Calculated properties

| crystal | symmetry | system | method | spectral weight on magnetic ions normalised to the total at the poorer edge of the DMFT energy gap, assigned 0 if there is no gap or a broad band sets it [%] |
|---|---|---|---|---|
| manganese iron silicide Mn3FeSi6 | Pcc2, orthorhombic | double counting: fixed, bands: pbesol, kelvin: 600 | PBEsol+DMFT at 600 K with a fixed double counting | 0.00 |